{"compound": "otherwise H-terminated Si(001)-2×1", "system": "band of the antisymmetric Si-H stretch of SiH2 bonded to Ge and Si (one mode per cell) at the reacting site after the step Si2H6(g) → Si2H5* + H* (at the two atoms of one dimer (bare Si and bare Ge)), cell covering 2.4 square nanometres", "method": "r2SCAN+rVV10", "remark": "the product may have lower forms", "mean length of the stretching bonds [Å]": 1.488, "Cartesian force constant between the bond's two atoms (along the bond) [eV/Å²]": 16.5}
{"compound": "SiO2(101) (α-cristobalite, 4.9 single silanols/nm²)", "system": "band of the Si-O stretch of O bonded to Hf and Si (mixed with the Hf-O stretch of O bonded to Hf and Si; motion of the slab's own bonds; one mode per cell) at the reacting site after the step O-H* + HfCp(NMe2)3 → O-Hf(C5H5)(NMe2)2* + HNMe2, cell covering 1.6 square nanometres", "method": "GGA-PBEsol", "remark": "the product may have lower forms", "mean length of the stretching bonds [Å]": 1.612}